Computed values

At the PBE level, a neutral In interstitial in Nb2InC MAX phase in P63/mmc (32-atom cell) shows a N(E) within ~0.4 eV of EF of 0.453 states/eV per atom.

At the PBEsol level, a mercury substitutional on boron in kotoite-type B2Mg3O6 (25% Hg) shows a total spin magnetic moment of the cell of 1 μB and a max. atomic spin moment ms of 0.234 μB.

According to PET-OMat-S (machine-learned potential), a zinc substitutional on aluminum in AlAs2Ga2P in I-4m2 (1 in 5) has an energy of substitution of 0.79 eV.

According to PBEsol, Cu substituting for Ni in Ni2B in I4/mcm (1 in 16) has a N(E) within ~0.4 eV of EF of 0.604 states/eV per atom.